Computed values

We ran r2SCAN+rVV10 on K<sub>2</sub>CaCl<sub>6</sub> (C2/m) and found that its mean net atomic charge of K from Bader analysis is 0.86 e, its mean net atomic charge of Ca from Bader analysis is 1.61 e and its mean net atomic charge of Cl from Bader analysis is -0.56 e.